DFT results

At the r²SCAN+rVV10//rev-vdW-DF2 level, dissociation of adsorbed CH₃CH₂CH₂CH₃ into CH₃CH₂CH₂CH₂* and H* on Si-terminated NbSi₂(101̄2) (remark: not checked against measurements) shows a surface reaction energy ΔE, each adsorbate in its own cell of -0.52 eV.

According to rev-vdW-DF2, W–(CH₃)₃CN bond cleavage in adsorbed W((CH₃)₃CN) on W(110), with both fragments staying adsorbed (remark: this method puts whole depositions too far uphill; a bond is so stretched that an adsorbate may be little more than its pieces; a ligand is bound by another atom than usual) has a surface reaction energy ΔE, each adsorbate in its own cell of -0.18 eV.

At the rev-vdW-DF2//r²SCAN+rVV10 level, the etch step HF(g) → F (on 1 Ga) + H (on 1 N) (HF splitting its H-F bond, starting over Ga and N) on GaN(101̄0) (clean surface) (0.99 nm² cell) (remark: not checked against measurements) shows an energy of the product state with respect to the non-interacting reactants of -2.54 eV.

According to RPBE//rev-vdW-DF2, the reaction Ir(cyclo[C(CHCH3)CHCHCHCH])(CO)2* → Ir(CO)2* + cyclo[C(CHCH3)CHCHCHCH]* on Ir(111) (remark: this method puts whole depositions too far uphill) has a surface reaction energy ΔE, each adsorbate in its own cell of -0.40 eV.

According to rev-vdW-DF2//r²SCAN+rVV10, the reaction O-H* + HfCl4 → O-HfCl3* + HCl at a full inhibitor layer of butanoic acid (bound by nPrCOOH + OH* → C4H7O2* + H2O; 3.4 per nm²) on amorphous SiO₂ surface with an OH density of 4.1 nm⁻² (1.45 nm² cell) (remark: not checked against measurements; one patch of a glass that a learned potential made; the slab has a lower form) has a reaction energy to the adsorbed products, relative to the separated reactants of -0.45 eV and a reaction energy including product desorption, relative to the separated reactants of 0.17 eV.

According to RPBE//rev-vdW-DF2, the reaction CHNH* → HCN* + H* on Al/Sc-terminated Al3Sc(111) (remark: not checked against measurements) has a surface reaction energy ΔE, each adsorbate in its own cell of 0.35 eV.

At the r²SCAN+rVV10//rev-vdW-DF2 level, MoONCl* → MoON* + Cl* on the Mo/N-terminated β-Mo₂N(001) surface (remark: this method puts whole depositions too far uphill) shows a surface reaction energy ΔE, each adsorbate in its own cell of 0.35 eV.

According to HSE06-D3(BJ)//r²SCAN+rVV10, the reaction O-H* + MoCl5 → O-MoCl4* + HCl at a full inhibitor layer of bis(dimethylamino)dimethylsilane (bound by SiMe2(NMe2)2 + H* → SiC4H12N* + C2H7N; 1.4 per nm²) on model native oxide of Cu: Cu₂O(100), bridging OH coverage 5.6 per nm² (1.43 nm² cell) (remark: not checked against measurements; its electronic state is in doubt) has a reaction energy to the adsorbed products, relative to the separated reactants of -2.05 eV and a reaction energy including product desorption, relative to the separated reactants of -1.54 eV.

According to r²SCAN+rVV10//rev-vdW-DF2, the decomposition SiClF* → SiF* + Cl* over Ni-terminated δ-Ni₂Si(100), indexed with b < a < c (remark: not checked against measurements) has a surface reaction energy ΔE, each adsorbate in its own cell of 0.11 eV.

According to RPBE//rev-vdW-DF2, the reaction AlH2(Cp)* → AlH(Cp)* + H* on Al/Rh-terminated RhAl(110) (remark: this method puts whole depositions too far uphill) has a surface reaction energy ΔE, each adsorbate in its own cell of 0.00 eV.

According to optB88-vdW//rev-vdW-DF2, cyclo[C(CHCH)CCCHCH]* + O* → cyclo[C(CHC)CCCHCH]* + OH* on Ru(101̄5) (remark: not checked against measurements) has a surface reaction energy ΔE, each adsorbate in its own cell of 0.15 eV.

According to rev-vdW-DF2, Ti(N(CH₃)₂)* → Ti* + N(CH₃)₂* on the Al-terminated Al₃Ti(110) surface (remark: this method puts whole depositions too far uphill; the program warned about an electronic state) has a surface reaction energy ΔE, each adsorbate in its own cell of 0.42 eV.

At the rev-vdW-DF2 level, the surface step Ti(NH₂)(ads) → Ti(ads) + NH₂(ads) on TiN(100) with mixed N/Ti termination (remark: this method puts whole depositions too far uphill) shows a surface reaction energy ΔE, each adsorbate in its own cell of 1.36 eV.

According to HSE06-D3(BJ)//r²SCAN+rVV10, the reaction MoCl5 → MoCl4* + Cl* at a full inhibitor layer of butylphosphonic acid (bound by BuPO3H2 + OH* → PC4H10O3* + H2O; 1.4 per nm²), less one molecule per cell, on OH-terminated a-WO₃ (4.1 OH/nm²) as a model for tungsten native oxide (1.46 nm² cell) (remark: not checked against measurements; one patch of a glass that a learned potential made) has a reaction energy to the adsorbed products, relative to the separated reactants of -1.03 eV.

According to RPBE//rev-vdW-DF2, SiH₂F* → SiHF* + H* on the Si-terminated (101̄1) surface of hexagonal MoSi₂ (remark: not checked against measurements; the surface itself rearranges; a pose with a barely broken bond is lower) has a surface reaction energy ΔE, each adsorbate in its own cell of -0.64 eV.

At the RPBE//rev-vdW-DF2 level, dissociation of adsorbed AlH₃I into AlH₂I* and H* on Al-terminated Al₃Ta(110) (remark: this method puts whole depositions too far uphill) shows a surface reaction energy ΔE, each adsorbate in its own cell of 0.09 eV.

At the r²SCAN+rVV10//rev-vdW-DF2 level, the surface reaction CH₃NH(a) → CH₃N(a) + H(a) on the Si termination of TiSi(210) (unit cell axes b < c < a) (remark: not checked against measurements) shows a surface reaction energy ΔE, each adsorbate in its own cell of -0.51 eV.

At the optB88-vdW//rev-vdW-DF2 level, RhCl(CO)(a) → RhCl(a) + CO(a) on iodine-precovered rhodium (111) at 4.0 I nm⁻² (1.01 nm² cell) (remark: this method puts whole depositions too far uphill) shows a surface reaction energy ΔE, each adsorbate in its own cell of 0.22 eV.

According to r²SCAN+rVV10//rev-vdW-DF2, the transformation of surface-bound Ta(NH₂)F₃ into surface-bound Ta(HF)(NH)F₂ on the nitrogen-terminated (101̄1) face of epsilon-TaN (remark: this method puts whole depositions too far uphill) has a surface reaction energy ΔE, each adsorbate in its own cell of 1.52 eV.

At the optB88-vdW//r²SCAN+rVV10 level, the reaction pyridine → C5H4N* + H* (by C-H scission) on bare Mo(110) surface (1.12 nm² cell) (remark: not checked against measurements) shows a reaction energy to the adsorbed products, relative to the separated reactants of -2.74 eV.

According to r²SCAN+rVV10//rev-vdW-DF2, the SiHI(a) → SiH(a) + I(a) step on the C49-TiSi₂(021) slab terminated by Si (bulk cell with a < c < b) (remark: not checked against measurements) has a surface reaction energy ΔE, each adsorbate in its own cell of -0.82 eV.

According to RPBE//rev-vdW-DF2, the reaction Si₃H₈* + Br* → SiH₃SiH₂SiH₂* + HBr* on Si-terminated TaSi₂(101̄2) (remark: not checked against measurements) has a surface reaction energy ΔE, each adsorbate in its own cell of 0.57 eV.

At the rev-vdW-DF2 on r²SCAN+rVV10 geometries level, the reaction Si-N + HF → Si-F + H-N of one molecule with one Si-N bond in silicon-rich a-SiN:H ([H] = 13 at.%, cell composition Si₅₂N₅₆H₁₆) (lowest found in a search over such bonds) (remark: the same calculation in r2SCAN+rVV10 missed its lab check on reaction energies; the glass is a bond-switching model) shows a net reaction energy E_rxn (reference: molecule in vacuum and empty glass matrix, negative values favorable) of -1.53 eV.

According to rev-vdW-DF2//r²SCAN+rVV10, the reaction BH* → B* + H* (decomposition of an adsorbed fragment; the group's H moves to a surface Si atom that is bonded to its site) bridging neighbouring atoms of two dimers in one row (Si and Si) on otherwise clean Si(001)-2×1 (2.36 nm² cell) (remark: not checked against measurements; a state with two lone dangling bonds may have a lower, spin-polarized form; its electronic state is in doubt; the surface rearranged as it relaxed) has a ΔE_rxn of 0.53 eV.